Crystal & Symmetry & Method & Remark & Calculated energy gap E$_{g}$ in the insulating spin channel [eV] \\
\hline
monoclinic CaAm$_{2}$B$_{2}$O$_{6}$ & No. 12 & DFT-r2SCAN & - & 4.66 \\
rhombohedral rubidium bismuth copper fluoride Rb$_{2}$BiCu$_{3}$F$_{12}$ & No. 166 & DFT-r2SCAN & - & 3.38 \\
DyNiO3 & Pnma & r2SCAN+U & 4f levels left out & 2.86 \\
monoclinic sodium neptunium titanium telluride Na$_{3}$NpTi$_{2}$Te$_{6}$ & No. 12 & r2SCAN+rVV10 & - & 1.18 \\
Pu7PBr12 & R-3 & r2SCAN+U & - & 3.37 \\
monoclinic manganese phosphide MnP$_{4}$ & No. 15 & DFT-r2SCAN & - & 1.00 \\
monoclinic strontium magnesium rhenium oxide Sr$_{2}$MgReO$_{6}$ & No. 12 & DFT-r2SCAN & - & 2.79 \\
NiPtRhO6 & P-31c & r2SCAN+U & - & 2.31 \\
MnPdRhO6 & P-31c & DFT-r2SCAN & - & 0.52 \\
cubic strontium yttrium platinum oxide Sr$_{2}$YPtO$_{6}$ & No. 225 & DFT-r2SCAN & - & 3.15 \\
trigonal rubidium chromium tin bromide Rb$_{3}$Cr$_{2}$SnBr$_{9}$ & No. 164 & r2SCAN+U+rVV10 & - & 3.53 \\
monoclinic Fe$_{5}$Co$_{3}$Ca$_{2}$Sr$_{6}$O$_{24}$ & No. 3 & r2SCAN+U & - & 0.80 \\